| Crystal | Case | Theory | Remark | Minimum energy thermochemically required for the reaction at 0 K [eV] |
|---|---|---|---|---|
| fragmentation of gaseous CH₂FCN into CH₂F and CN⁻ upon electron capture | parent molecule: fluoroacetonitrile | PBE0-D3(BJ)//ωB97X-D3(BJ) | not checked against measurements | 1.16 |
| the gas-phase ion-pair formation e⁻ + SnCl3(acac) → SnCl3⁻ + acac⁺ (rearranged) + e⁻ | acac: acetylacetonato | r2SCAN-D4//ωB97X-D3(BJ) | not checked against measurements | 7.44 |
| polar dissociation of an isolated CH₂ClBr molecule to CH₂Br⁺ and Cl⁻ by electron impact | - | CCSD(T)//ωB97X-D3(BJ) | not checked against measurements | 8.37 |
| gas-phase dissociative ionization e⁻ + Si(OH)2(OEt) → Si(OH)2⁺ + OEt + 2 e⁻ | - | ωB97M-V//ωB97X-D3(BJ) | not checked against measurements; a structure keeps a stray imaginary mode | 11.72 |
| ion-pair process e⁻ + Fe(CO)₃(N₂) → [Fe(CO)₃]⁻ + [N₂]⁺ + e⁻ (gas phase) | - | ωB97M-V//ωB97X-D3(BJ) | not checked against measurements; far from the other functionals; a ground state's spin is unsure | 15.18 |
| gas-phase dissociative ionization e⁻ + CoMe(CO)3 → Co(CO)3⁺ + CH3 + 2 e⁻ | - | r2SCAN-D4//ωB97X-D3(BJ) | not checked against measurements; a ground state's spin is unsure | 9.49 |
| the gas-phase dissociative electron attachment e⁻ + Ta(NtBu)(NH2)2 → Ta(NH2)2⁻ + NtBu | - | PBE0-D3(BJ)//ωB97X-D3(BJ) | not checked against measurements | 5.72 |
| gas-phase dissociative ionization e⁻ + HNsBu2 → CH3CHNHCH(CH3)CH2CH3 + C2H5⁺ + 2 e⁻ | parent molecule: di-sec-butylamine | B2GP-PLYP-D3(BJ)//ωB97X-D3(BJ) | this method's mean absolute error is over its lab check's limit | 11.32 |
| gas-phase dissociative ionization e⁻ + AsMe2(iPr) → AsMe(iPr) + CH3⁺ + 2 e⁻ | - | ωB97M-V//ωB97X-D3(BJ) | not checked against measurements | 12.52 |
| gas-phase dissociative electron attachment e⁻ + GeHMeCl → GeHCl + CH3⁻ | - | ωB97M-V//ωB97X-D3(BJ) | not checked against measurements | 1.67 |
| gas-phase dissociative electron attachment e⁻ + HfCl3(OMe) → HfCl3⁻ + OCH3 | - | CCSD(T)//ωB97X-D3(BJ) | not checked against measurements | 4.00 |
| dissociative attachment of a free electron to TaOI₂ (gas phase, products TaOI⁻ and I) | - | PBE0-D3(BJ)//ωB97X-D3(BJ) | not checked against measurements; includes a large, rough spin-orbit shift | 1.99 |